Simulation summary

Task: estimate the r2SCAN result for an ordered alloy with palladium at a site fraction x = 1/16 on the ruthenium sublattice of Ru (ruthenium) (P63/mmc) (charge-neutral Ru15Pd cell with P-6m2 symmetry).
Answer: mean lattice constant a (of the host's cell) 2.707 Å and mean lattice constant c (of the host's cell) 4.273 Å

Q: What does PBEsol give for an ordered alloy with Al on 1 of 8 Ti sites in TiN (Fm-3m) (neutral Ti7AlN8 cell of symmetry Fm-3m)?
A: The mean lattice constant a (of the host's cell) is 4.188 Å.

Task: estimate the r2SCAN result for an ordered alloy with arsenic at a site fraction x = 1/16 on the germanium sublattice of Ge (germanium) (Fd-3m) (charge-neutral Ge15As cell with F-43m symmetry).
Answer: mean lattice constant a (of the host's cell) 5.710 Å

Task: estimate the PBEsol result for an ordered alloy with tin at a site fraction x = 1/8 on the indium sublattice of InP (indium phosphide) (F-43m) (charge-neutral In7SnP8 cell with F-43m symmetry).
Answer: mean lattice constant a (of the host's cell) 5.913 Å

Task: estimate the r2SCAN result for an ordered alloy with gallium at a site fraction x = 1/16 on the molybdenum sublattice of Mo (molybdenum) (Im-3m) (Mo15Ga cell in Pm-3m, no net charge).
Answer: mean lattice constant a (of the host's cell) 3.146 Å